Simulation summary

At the GGA-PBEsol level, TlTaSe2 (space group P63/mmc) shows a mass density of 9.39 g/cm3 and a density of states at the Fermi level of 0.47 per eV per atom.

At the r2SCAN+rVV10 level, RbMgI3 (space group R-3) shows a mass density of 3.92 g/cm3 and a cohesive energy per atom of 2.76 eV atom⁻¹.

At the r²SCAN level, tetragonal NaTl$_{4}$ (space group I4/mmm, No. 139) shows a mass density of 8.45 g/cm3, a cohesive energy per atom of 1.86 eV atom⁻¹ and a density of states at the Fermi level of 0.432 per eV per atom.

According to r2SCAN+rVV10, tetragonal TlBa$_{2}$CaCu$_{2}$O$_{7}$ (space group P4/mmm, No. 123) has a mass density of 6.96 g/cm3, a decomposition energy (negative if stable) of 21 meV per atom, a cohesive energy per atom of 4.75 eV atom⁻¹ and a density of states at the Fermi level of 0.19 per eV per atom.

At the GGA-PBEsol level, Ba5Nb2Pd4 (space group P4/mmm) shows a mass density of 5.93 g/cm3 and a density of states at the Fermi level of 1.22 per eV per atom.

Measurements on BaIF (P4/nmm) find a density of 5.45 g/cm³ (Eu-doped). At the r2SCAN+rVV10 level, matlockite-type barium fluoride iodide (space group P4/nmm, No. 129) shows a mass density of 5.50 g/cm3, a decomposition energy (negative if stable) of -72 meV per atom and a cohesive energy per atom of 4.76 eV atom⁻¹.

According to r²SCAN, orthorhombic GaGeP (space group Pmn2$_{1}$, No. 31) has a mass density of 4.55 g/cm3, a decomposition energy (negative if stable) of 22 meV per atom and a cohesive energy per atom of 3.70 eV atom⁻¹.

According to r²SCAN, tetragonal Y$_{2}$TlGe$_{2}$ (space group P4/mbm, No. 127) has a mass density of 7.45 g/cm3, a decomposition energy (negative if stable) of 56 meV per atom, a cohesive energy per atom of 4.34 eV atom⁻¹ and a density of states at the Fermi level of 0.37 per eV per atom.

When BaSi2 (orthorhombic BaSi2 type, Pnma) is measured, the density is 3.54 g/cm³. According to r²SCAN, BaSi2 (space group P6/mmm) has a mass density of 4.25 g/cm3, a decomposition energy (negative if stable) of 63 meV per atom, a cohesive energy per atom of 4.18 eV atom⁻¹ and a density of states at the Fermi level of 0.62 per eV per atom.

According to r2SCAN+rVV10, K2NiF4-type Cs2CdCl4 (space group I4/mmm) has a mass density of 3.74 g/cm3, a decomposition energy (negative if stable) of -7 meV per atom and a cohesive energy per atom of 3.17 eV atom⁻¹.

According to r²SCAN, Mo7Mn (space group Im-3m) has a mass density of 9.82 g/cm3, a decomposition energy (negative if stable) of 50 meV per atom, a cohesive energy per atom of 5.28 eV atom⁻¹ and a density of states at the Fermi level of 0.57 per eV per atom.

According to r2SCAN+rVV10, monoclinic Cd$_{2}$PCl$_{2}$ (space group P2$_{1}$/c, No. 14) has a mass density of 4.61 g/cm3, a decomposition energy (negative if stable) of 18 meV per atom and a cohesive energy per atom of 2.68 eV atom⁻¹.